Calculated properties

| compound | system | method | remark | result |
|---|---|---|---|---|
| gas-phase ion-pair formation e⁻ + AlPhCl2 → AlPhCl⁺ + Cl⁻ + e⁻ | - | B2GP-PLYP-D3(BJ)//ωB97X-D3(BJ) | not checked against measurements | thermochemical threshold energy at 0 K 8.32 eV |
| c-HfO2 (100) slab in vacuum (Fm-3m, 6 cation layers) | adsorbate-free, no symmetry breaking allowed | r2SCAN+rVV10 | this method missed its lab check; keeps its phase only while its symmetry is held | change from the bulk in the spacing between cation layers 1 and 2 (counted from the surface, mean of both faces) -2.9 %; change from the bulk in the spacing between cation layers 2 and 3 (counted from the surface, mean of both faces) 0.9 %; change from the bulk in the spacing between cation layers 3 and 4 (counted from the surface, mean of both faces) -0.3 % |
| amorphous In-Ga oxide (In:Ga = 1:2) | O atom (neighbours Ga at 1.83 Å (which has 4 O), Ga at 1.87 Å (3 O), Ga at 1.92 Å (4 O); 3.03 Å from the defect) at an O vacancy (charge +1; the missing O was bonded to 2 In and 2 Ga; nearest metals Ga at 1.8 Å, In at 2.1 Å, In at 2.2 Å, Ga at 2.5 Å and Ga at 3.8 Å) | LAK on r2SCAN geometries | not checked against measurements; a learned potential made the glass; this form is never the stable one in HSE06 | isotropic ¹⁷O hyperfine coupling -41.6 MHz; principal ¹⁷O hyperfine value (smallest in size) -26.9 MHz; principal ¹⁷O hyperfine value (middle in size) -27.2 MHz; principal ¹⁷O hyperfine value (largest in size) -70.6 MHz |
| gaseous MoBr2(CO)3⁺ | doublet, cation of: dibromotricarbonylmolybdenum | ωB97X-D3(BJ) | - | smallest C-Mo-C angle 93 degrees; largest C-Mo-C angle 174 degrees |